Calculated properties

Calculations on thermal ALD of Mo on Mo(110) from Mo(PhMe)2, then O2, then NH3 (doses: 10 Pa for 2 s then 100 Pa for 10 s then 100 Pa for 10 s, with 5 s purges) with a mean-field microkinetic model on RPBE//rev-vdW-DF2 (worse than guessing on published processes) (remark: this model missed its lab check; depends on steps whose barriers are unknown; the model has no sink for the precursor's carbon, so any that stays limits growth; saturation is unsure, as dense layers rebuild the surface; no growth of Mo; that may be false, as this functional puts deposition too far uphill) yield a net Mo growth per cycle at 400 °C of 0.015 atoms/nm². With HSE06, we obtain for polar o-Hf0.5Zr0.5O2 with 6.25% of the cations replaced by Ba and 3.12% of the O sites left vacant as compensation (stress-free, one quasi-random Hf15Zr15Ba2O62 cell) (remark: not checked against measurements) a theoretical band gap (counting any defect levels) of 5.4 eV. Calculations on Cl on O's site in tetragonal BaTiO3 [P4mm] (on the 1b site with 2 Ti neighbours at a mean 2.05 Å) with DD-RSH-CAM (remark: the perfect host is probably unstable at 0 K; this method missed its lab check on levels) yield a zero-phonon line (ZPL) for hole capture at q = 0 of 3.48 eV, an E_rel (h⁺ capture at q = 0) of 0.88 eV, an average phonon energy ⟨ħω⟩ for hole trapping at a defect of charge 0 of 81 meV, a lower bound on the Huang–Rhys factor S for hole capture in charge state 0 of 10.9, a classical barrier height Eb for nonradiative h⁺ capture at q = 0 of 1.90 eV and a luminescence band maximum for radiative capture of a hole by the defect with charge 0 of 2.59 eV. Calculations on interstitial B in GeAsSe [Pnna] (in the growth that favours it most, with chemical potentials relative to the elements of -0.22 eV for B) with r2SCAN+rVV10 with HSE06 band edges (remark: a lower state may be missing; not checked against measurements) yield a defect formation energy at the valence band maximum (q = +3) of 0.97 eV, a defect formation energy at the valence band maximum (q = +2) of 1.14 eV, a defect formation energy at the valence band maximum (q = 0) of 2.70 eV and a defect formation energy at the valence band maximum (q = -1) of 4.07 eV. Calculations on an In atom (bonded to 5 O at 2.10 to 2.30 Å) in low-density amorphous InGaZnO4 (5.53 g/cm³) (defect-free, quenched sample 7) with HSE06 on r2SCAN geometries (remark: such values missed their lab check, which had only other elements; a learned potential made the glass) yield a C_Q (e²qQ/h) of ¹¹⁵In of 141 MHz. Calculations on a bilayer of H-WSTe (S-W-Te from the bottom) on WSe2 in AbA AcA stacking (sites lettered from the bottom, anions in capitals, strained to a common lattice) with rev-vdW-DF2 (remark: not checked against measurements) yield a dipole potential step (upper vacuum relative to lower vacuum) of 1357.9 mV. With r2SCAN, we obtain for an In atom (bonded to 5 O at 2.02 to 2.44 Å) in In-Ga-Zn oxide (amorphous, 2:2:1 metal atomic ratio) (defect-free, quenched sample 8) (remark: such values missed their lab check, which had only other elements; a learned potential made the glass) a C_Q (e²qQ/h) of ¹¹⁵In of -339 MHz and an electric-field-gradient (EFG) asymmetry η of 0.20. With PBEsol on HSE06 geometries, we obtain for a vacancy complexed with the lithium interstitial in Si (charge +1, spin 1, about Cs symmetry) a net unpaired spin on all lithium atoms combined of 0.22 electrons and a net unpaired spin on all silicon atoms combined of 1.78 electrons.